First-principles data

[DD-r²SCANH with spin-orbit coupling] PbSr3Se4 in Cmcm: theoretical band gap = 0.98 eV
[HSE06] Sn7Mn2Cd7Ag16Te24S6I2 in Cm: theoretical band gap = 0.68 eV
[r²SCAN+rVV10] Ga3Cs3C16 in P6/mmm: theoretical band gap = 0.00 eV
[HSE06] cubic ZrO2 in Fm-3m: theoretical band gap = 4.98 eV; vs measured: band gap = 5.8 eV (cubic fluorite, indirect)
[HSE06] Cs3Zn3As2P in Cmcm: theoretical band gap = 1.13 eV
[HSE06] Rb15GaBF4Br9Cl6 in R3m: theoretical band gap = 5.04 eV
[HSE06] NaSrCaInO4 in P2/c: theoretical band gap = 4.27 eV
[r2SCAN] Al12SrO19 in P63/mmc: theoretical band gap = 5.56 eV; vs measured: band gap = 7.6 eV (magnetoplumbite, approximate)